Within BEEF-vdW, the (010) surface of Nb3AsP2 (Fdd2) (7.1 Å film) (remark: doubtful: it includes the strain energy of another functional's geometry) is found to have a surface energy of 2.0 J/m².

GaMg(100) surface (Cmcm, orthorhombic) (9.8 Å thick layer) was studied in TM, where its electron work function equals 3.9 eV.

A sheet of V$_2$Hf$_3$S$_{10}$ (C2/m, monoclinic) (1 ML) was studied in r²SCAN+D3(BJ), where its electronic density of states near the Fermi level (within about 0.2 eV) equals 0.335 states/eV per atom, its spin polarisation in the vicinity of the Fermi level equals 91.87 % and its maximum spin magnetic moment on a single atom equals 1.095 Bohr magnetons.

Within HSE06 hybrid DFT, Al$_3$CoRu$_2$(101) surface (P4/mmm, tetragonal) (5.6 Å thick layer) (remark: doubtful: the cells may be in different spin or electronic states, so their differences needn't come from the stated change) is found to have an electron work function of 4.2 eV.

In substituting for Ga in Ti6Ga2P (P-62m) (1 in 6) was studied in r²SCAN+SOC, where its electronic density of states near the Fermi level (within about 0.4 eV) equals 0.876 states/eV per atom.

Within DFT (PBEsol), the (11-20) surface of LiO (P-6m2) (6.2 Å film) is found to have a surface energy of 0.9 J/m².

Within HSE12s, MnFrBr$_3$(10$\bar{1}$0) surface (P6$_3$/mmc, hexagonal) (19.8 Å thick layer) (remark: not the ground state) is found to have a theoretical E$_g$ of 4.6 eV.

Within SOGGA, the (11-20) surface of In2Ga3AsSb4 (R3m) (6.6 Å film) (remark: doubtful: it includes the strain energy of another functional's geometry) is found to have a surface energy of 0.5 J/m².

A (110) film of Nb4VC5 (about 9 Å thick ({321} on the underlying cubic axes), with Cr for the outermost Nb) was studied in DFT (PBEsol), where its electronic density of states near the Fermi level (within about 0.2 eV) equals 0.495 states/eV per atom, its spin polarisation in the vicinity of the Fermi level equals 2.94 % and its maximum spin magnetic moment on a single atom equals 0.867 Bohr magnetons.

Within r2SCAN meta-GGA, a neutral Cr vacancy in TaMo2CrN2 (P4mm) (24-atom cell) is found to have an electronic density of states near the Fermi level (within about 0.4 eV) of 0.407 states/eV per atom, a spin polarisation in the vicinity of the Fermi level of -11.41 %, a total spin magnetic moment of the cell of 5.859 Bohr magnetons and a maximum spin magnetic moment on a single atom of 2.296 Bohr magnetons.

Within DFT (PBEsol), the (110) surface of TaPdZn2 (P4/mmm) (6.1 Å film) is found to have a surface energy of 2.0 J/m².

Within DFT (PBEsol), Pt$_6$RhMn (I4/mmm, tetragonal) is found to have a unit-cell parameter a of 5.491 Å and a c-axis lattice parameter of 7.753 Å.